{"formula": "dhcp aluminum", "xc": "r²SCAN+D3(BJ)", "density of states within about 0.4 eV of the Fermi level [states/eV per atom]": 0.363}
{"formula": "TiMo", "sg": "#59", "xc": "v2-sregTM", "density of states within about 0.4 eV of the Fermi level [states/eV per atom]": 1.167}
{"formula": "NbWSe3Te", "sg": "#156", "case": "neutral Te vacancy (site 2 of 2), supercell size: 48 atoms", "xc": "rev-vdW-DF2", "remark": "doubtful: the cells may differ in a second way, such as a distortion that only some of them made, so their differences needn't come from the stated change", "density of states within about 0.4 eV of the Fermi level [states/eV per atom]": 0.441}
{"formula": "CoCu2Al4", "sg": "#166", "case": "neutral Al vacancy (next to 6 Al, 3 Co and 3 Cu), supercell size: 28 atoms", "xc": "PBEsol", "density of states within about 0.4 eV of the Fermi level [states/eV per atom]": 0.466, "spin polarisation near the Fermi level [%]": -10.69, "net spin moment of the cell [μB]": 2.502, "largest spin moment on one atom [μB]": 0.806}
{"formula": "SrZn11", "sg": "I41/amd", "case": "Ag substituting for Zn (site 3 of 3), 1 in 22", "xc": "r²SCAN", "density of states within about 0.4 eV of the Fermi level [states/eV per atom]": 0.194}
{"formula": "Y7Pt2Se2", "sg": "Imm2", "case": "neutral Pt vacancy, 33-atom cell", "xc": "HISS", "density of states within about 0.4 eV of the Fermi level [states/eV per atom]": 0.593}
{"formula": "Nb3WC4", "sg": "#166", "case": "Mo atom occupying a W lattice site, substitution level 1/4", "xc": "BEEF-vdW", "density of states within about 0.4 eV of the Fermi level [states/eV per atom]": 0.399}
{"formula": "D019 MoCo3", "case": "Re atom occupying a Mo lattice site, 16.7% Re doping", "xc": "r²SCAN", "density of states within about 0.4 eV of the Fermi level [states/eV per atom]": 0.752, "spin polarisation near the Fermi level [%]": 4.81, "net spin moment of the cell [μB]": 11.58, "largest spin moment on one atom [μB]": 0.898}